Calculated properties

rev-vdW-DF2 run on an adlayer of CO on Co/Si-terminated CoSi2(110), 1.21 nm² cell finished: surface work function at 9.9 adsorbates/nm² = 6.52 eV, q_Bader per adsorbate (average, 9.9 nm⁻²) = -0.55 e, surface work function at 10.7 adsorbates/nm² = 6.42 eV, q_Bader per adsorbate (average, 10.7 nm⁻²) = -0.53 e